First-principles data

r²SCAN+D3(BJ) run on CaSc₂Zn₉ intermetallic (C2/m, monoclinic), (100) face, film thickness 8.5 Å finished: E_vac − EF = 3.92 eV
r2SCAN run on Ba₈Sr₆Ir intermetallic (R3̄, rhombohedral), (112̄0) face, film thickness 11.4 Å finished: E_vac − EF = 2.42 eV
SG4 run on Au6Ag5In, (001) film, about 12 Å thick ({110} on the underlying tetragonal axes), with Hg for the outermost Au (remark: doubtful) finished: E_vac − EF = 4.20 eV
PBEsol run on TiNb2Ru3 (P4/mmm), (101) surface, 11.6 Å film finished: E_vac − EF = 4.24 eV
r2SCAN run on Zr₆SnBi₂ intermetallic (P6̄2m, hexagonal), (101̄0) face, film thickness 13.3 Å finished: E_vac − EF = 3.62 eV
HSEsol run on La₂Sc₃ intermetallic (R3̄m, rhombohedral), (112̄0) face, film thickness 3.4 Å finished: E_vac − EF = 2.75 eV
PBEsol run on Ti₃CN₂ (P4/nmm, tetragonal), (001) face, film thickness 12.7 Å finished: E_vac − EF = 4.09 eV
r2SCAN run on strontium copper manganese telluride SrCuMnTe₃ (P2₁/m, monoclinic), (010) face, film thickness 6.2 Å finished: E_vac − EF = 4.13 eV
TASK run on Y4Ru2Ag, (0001) film, about 8 Å thick (on the ordered crystal's own axes) finished: E_vac − EF = 1.97 eV
r2SCAN run on titanium tungsten cobalt germanide Ti₂WCo₃Ge₃ (Amm2, orthorhombic), (010) face, film thickness 5.2 Å (remark: doubtful) finished: E_vac − EF = 3.88 eV
MS-PBEl run on Nb₆Mo₅Ru intermetallic (Immm, orthorhombic), (001) face, film thickness 20.3 Å finished: E_vac − EF = 4.40 eV
r2SCAN run on strontium yttrium copper oxide Sr₂YCu₃O₆, film with its surfaces parallel to the (101) planes, ≈11-Å-thick layer, indices in the ordered crystal's lattice basis finished: E_vac − EF = 3.50 eV